With TASK, we obtain for Hf substituting for Sc in LaScB2O6 (R-3) (1 in 4) a cell spin magnetic moment of 0.996 μB and a largest local spin magnetic moment μ_spin of 0.239 μB.
Calculations on Mn on the Ti site (MnTi) in cubic SrTiO3 (Pm-3m) (1 in 8) with r2SCAN yield a cell spin magnetic moment of 3.001 μB and a largest local spin magnetic moment μ_spin of 2.749 μB.
Calculations on Lu on the Hf site (LuHf) (8-fold site) in tetragonal Hf3GeO8 (I-42m) (1 in 12) with PBEsol (remark: doubtful) yield a cell spin magnetic moment of 0.471 μB and a largest local spin magnetic moment μ_spin of 0.025 μB.
Calculations on Fe on the Ta site (FeTa) in orthorhombic Ta2O5 (Cmmm) (1 in 8) with r²SCAN+rVV10 yield a cell spin magnetic moment of 3 μB and a largest local spin magnetic moment μ_spin of 2.169 μB.
Calculations on a neutral O vacancy (next to 1 Fe and 1 Ta) in Pb2FeTaO6 (Amm2) (30-atom cell) with vdW-DF (remark: not the ground state; doubtful: the moment doesn't fit the electron count, so bands are partly filled on this k-mesh) yield a cell spin magnetic moment of 11.45 μB and a largest local spin magnetic moment μ_spin of 3.645 μB.
Calculations on a neutral Si vacancy (VSi) in monoclinic Ge7Si (Pm) (32-atom cell) with r²SCAN+rVV10 (remark: doubtful: the moment doesn't fit the electron count, so bands are partly filled on this k-mesh) yield a cell spin magnetic moment of 0.518 μB and a largest local spin magnetic moment μ_spin of 0.122 μB.
Calculations on C substituting for S (site 4 of 5) in 15R-ZnS (R3m) (20% C) with mBEEF yield a cell spin magnetic moment of 2 μB and a largest local spin magnetic moment μ_spin of 0.749 μB.
Calculations on a neutral Li vacancy (VLi) (site 2 of 2) in monoclinic Li2TiO3 (C2/c) (36-atom cell) with LDA (remark: doubtful) yield a cell spin magnetic moment of 0.000 μB and a largest local spin magnetic moment μ_spin of 0.000 μB.
Calculations on Pd substituting for Nb (3-fold site) in Ba5Nb4O15 (P-3m1) (1 in 4) with optB88-vdW yield a cell spin magnetic moment of 1.001 μB and a largest local spin magnetic moment μ_spin of 0.257 μB.
With PBEsol, we obtain for Ca substituting for In in delafossite AgInO2 (R-3m) (1 in 7) (remark: doubtful: the moment doesn't fit the electron count, so bands are partly filled on this k-mesh) a cell spin magnetic moment of 0.768 μB and a largest local spin magnetic moment μ_spin of 0.057 μB.
With r2SCAN, we obtain for a neutral As vacancy (VAs) (site 3 of 5) in monoclinic In4Ga2PAs5 (Pm) (24-atom cell) (remark: doubtful) a cell spin magnetic moment of 0.409 μB and a largest local spin magnetic moment μ_spin of 0.050 μB.
Calculations on Co substituting for Ni (site 3 of 3) in Ba6Ni5O15 (R32) (1 in 5) with vdW-DF yield a cell spin magnetic moment of 3 μB and a largest local spin magnetic moment μ_spin of 1.666 μB.
With PBEsol, we obtain for a neutral Re vacancy (VRe) in tetragonal Rb2ReFCl5 (I4mm) (36-atom cell) a cell spin magnetic moment of 5 μB and a largest local spin magnetic moment μ_spin of 0.945 μB.
With r2SCAN, we obtain for Cr substituting for Ge in Ga2GeO5 (Pnnm) (1 in 4) a cell spin magnetic moment of 2 μB.
Calculations on a neutral P vacancy (VP) (site 4 of 6) in trigonal InGaAl4P6 (P3m1) (48-atom cell) with PBEsol (remark: doubtful: the moment doesn't fit the electron count, so bands are partly filled on this k-mesh) yield a cell spin magnetic moment of 0.778 μB and a largest local spin magnetic moment μ_spin of 0.063 μB.
Calculations on Fe on the In site (FeIn) (site 1 of 3) in triclinic In3BAs2Sb2 (P1) (1 in 12) with r2SCAN (remark: doubtful: the moment doesn't fit the electron count, so bands are partly filled on this k-mesh) yield a cell spin magnetic moment of 3.778 μB and a largest local spin magnetic moment μ_spin of 3.271 μB.
With rSCAN, we obtain for Nb on the Ge site (NbGe) in spinel Ni2GeO4 (1 in 4) a cell spin magnetic moment of 15 μB and a largest local spin magnetic moment μ_spin of 1.623 μB.
With HSE06, we obtain for H substituting for O (6-fold site) in A-type Y2O3 (P-3m1) (5.56% H) (remark: doubtful) a cell spin magnetic moment of 0.000 μB and a largest local spin magnetic moment μ_spin of 0.000 μB.
With LDA, we obtain for In on the Hf site (InHf) in tetragonal HfSnO4 (I-4m2) (1 in 5) a cell spin magnetic moment of 1 μB and a largest local spin magnetic moment μ_spin of 0.100 μB.
With MS0, we obtain for vanadium on the Si site in sillimanite (Al2SiO5) (Pnma) (1 in 4) a cell spin magnetic moment of 0.998 μB and a largest local spin magnetic moment μ_spin of 0.953 μB.
Calculations on Ta on the Cu site (TaCu) (site 1 of 2) in kesterite Cu2ZnGeS4 (1 in 10) with r²SCAN+D3(BJ) (remark: doubtful: the moment doesn't fit the electron count, so bands are partly filled on this k-mesh) yield a cell spin magnetic moment of 0.667 μB and a largest local spin magnetic moment μ_spin of 0.481 μB.
Calculations on Cr on the Si site (CrSi) (site 2 of 2) in monoclinic Y2Si2O7 (P21/m) (1 in 8) with r2SCAN yield a cell spin magnetic moment of 2 μB.
With PBEsol+SOC, we obtain for Fe on the Mo site (FeMo) in β-MoSi2 (1 in 9) a cell spin magnetic moment of 1.937 μB, a largest local spin magnetic moment μ_spin of 1.485 μB and a largest absolute orbital contribution to an atom's magnetic moment of 0.004 μB.
Calculations on Nb on the Ge site (NbGe) (site 2 of 2) in trigonal Ge3N4 (P31c) (1 in 12) with LDA yield a cell spin magnetic moment of 0.939 μB and a largest local spin magnetic moment μ_spin of 0.563 μB.